First-principles data

tetragonal HfVGa (P4/nmm, tetragonal), (100)-oriented surface, slab thickness = 9.2 Å | GGA-PBEsol | near-Fermi-level density of states (DOS, window half-width ≈ 0.2 eV): 1.078 states/eV per atom
rhombohedral GaAl6P2As5 (R3m, rhombohedral), substitutional Sn on the Al site (site 6 of 6), 1 in every 18 substituted | r²SCAN+D3(BJ)-ATM (remark: doubtful) | M_tot per cell: 0.250 Bohr magnetons | highest spin moment of any atom: 0.042 Bohr magnetons
orthorhombic GdRu2B2 (Fddd, orthorhombic), (010)-oriented surface, slab thickness = 4.4 Å | r²SCAN | E_vac − E_F: 3.92 eV
tetragonal ordered Cs0.5K0.5NaTe (P4mm, tetragonal), neutral Na vacancy, 24-atom supercell | r²SCAN | highest spin moment of any atom: 0.142 Bohr magnetons
trigonal ordered Hf0.5Ti1.5Al (P-3m1, trigonal) | PET-MAD-S 1.6 (machine-learned potential) | G_Hill: 65.51 GPa | Hill Young's modulus E_H: 165.3 GPa | elastic stiffness constant C11: 206.7 GPa | elastic stiffness constant C12: 86.29 GPa | elastic stiffness constant C13: 57.81 GPa | elastic stiffness constant C33: 223.6 GPa
LiMgPdSn-type TiFeCoSn, (110)-oriented surface, slab thickness = 4.2 Å | r²SCAN+rVV10 (remark: doubtful) | E_vac − E_F: 4.42 eV
tetragonal FeRuAg2O8 (I-4, tetragonal) | OFR2 | magnetic moment per atom: 0.13 μB per atom
cubic Ta (Im-3m, cubic), Hf on a lattice site, 1 in every 32 substituted | r²SCAN | substitutional energy: 0.45 eV